Compound & System & Theory & Remark & Result \\
\hline
Si-site As at the (110) twin boundary in NiSi (MnP structure type) & one solute atom per 0.68 nm² & DFT (PBEsol) & not checked against measurements; the fracture surfaces are metastable & Rice-Wang change in the work of separation per solute atom (negative if embrittling) (solute left where the cleavage finds it) -0.62 eV \\
gas-phase dissociation TaF4(NHtBu) → TaF3(NHtBu) + F & - & B2GP-PLYP-D3(BJ)//ωB97X-D3(BJ) & not checked against measurements & bond dissociation energy at 0 K 6.22 eV \\
amorphous mixed oxide of indium, gallium and zinc in the atomic proportions 1:3:2 & Ga atom (bonded to 5 O; 3.83 Å from the defect) at interstitial H (charge -1; as H on metal; nearest metals Zn at 1.7 Å, Zn at 1.7 Å, Zn at 2.4 Å, Zn at 3.1 Å and In at 3.1 Å) & r2SCAN meta-GGA & not checked against measurements; a learned potential made the glass; usually not the lowest form at this charge; without the cell's charged background, about 0.2 eV higher per unit of positive charge; with the core hole its sign may differ & initial-state Ga 1s binding-energy shift (relative to its element's mean in the defect-free film) -0.15 eV; initial-state Ga 1s binding-energy shift (relative to the same atom without the defect) -0.12 eV \\
solution reaction HF + Si(OH)$_3$(OP(O)(OH)$_2$) → P(O)F(OH)$_2$ + Si(OH)$_4$ (solvent: water) & undissociated molecules at 1 mol/L in pure water, no explicit solvent & DLPNO-CCSD(T)/CBS//B3LYP-D4 plus ωB97M-V/SMD solvation & checked against only a few measurements; the continuum hydrates HF too weakly & Gibbs energy of reaction at 25 °C -13.4 kJ/mol \\
CoSi$_2$(111) without adsorbates, its outer trilayer consisting of one Co plane between two Si planes & C atom (bonded to H and 2 C, and to Si of the surface) of intact adsorbed acetylacetone (enol), coverage 0.91 per nm² & PBEsol ΔSCF on r2SCAN+rVV10 geometries & not checked against measurements & core-level C 1s binding-energy shift (relative to C bonded to H and 2 C in gaseous Hacac, after adding the adsorbate-free surface's work function) -0.48 eV \\
transition state for SiCl(CH$_3$)$_3$ + B(OH)(OSiH$_3$)$_2$ → Si(CH$_3$)$_3$(OB(OSiH$_3$)$_2$) + HCl in the gas phase & singlet path; second reactant: a molecular model of boron's hydroxyl; surface modeled: silica & ωB97X-D3(BJ) & - & Si-Cl distance (breaking bond) 2.41 Å; Si-Cl Mayer bond order (breaking bond) 0.65; H-O distance (breaking bond) 0.99 Å; H-O Mayer bond order (breaking bond) 0.78; Si-O distance (forming bond) 2.12 Å; Si-O Mayer bond order (forming bond) 0.40 \\
vacancy on the Cu sublattice at the Al/Cu-terminated (001) facet of CuAl (C2/m) & ideal cut, lowest-energy termination, cell with β = 125° & r2SCAN + transition-state theory with r2SCAN vibrations & this method missed its lab check on pure metals' adatoms; a lower path may exist & log10 of the defect's own diffusion coefficient in cm²/s at 300 °C (across [0-10]) -17.4; log10 of the surface mass-transport diffusivity δD in cm³/s at 100 °C (across [0-10], stoichiometric crystal) -37.1; log10 of the surface mass-transport diffusivity δD in cm³/s at 300 °C (across [0-10], stoichiometric crystal) -26.8; log10 of the surface mass-transport diffusivity δD in cm³/s at 400 °C (across [0-10], stoichiometric crystal) -23.9 \\
baddeleyite (zirconia) & carbon at an interstitial site (C$_\text{i}$), charge +2 & r2SCAN meta-GGA & - & Bader charge of O (one atom 2.7 Å from the defect's centre) -1.36 e; Bader charge of O (one atom 2.9 Å from the defect's centre) -1.35 e; Bader charge of Zr (one atom 2.9 Å from the defect's centre) 2.66 e; Bader charge of Zr (one atom 3.0 Å from the defect's centre) 2.64 e; Bader charge of O (one atom 3.1 Å from the defect's centre) -1.35 e; Bader charge of O (one atom 3.2 Å from the defect's centre) -1.31 e \\